| Crystal | Case | Theory | Remark | Shortest distance from the molecule's Hf to an inhibitor's O [Å] | Height of the precursor's Hf above the undisturbed layer's top heavy atom [Å] | Net Bader charge of the adsorbed molecule [e] |
|---|---|---|---|---|---|---|
| non-crystalline SiO₂ with 4.1 surface OH groups per square nanometer | tetrakis(dimethylamido)hafnium adsorbed on a full inhibitor layer of HCOOH (bound by HCOOH + OH* → CHO2* + H2O; 4.1 per nm²), simulation cell cross-section 1.45 nm² | r²SCAN+rVV10 | one patch of a glass that a learned potential made; the slab has a lower form | 2.44 | 0.8 | 0.06 |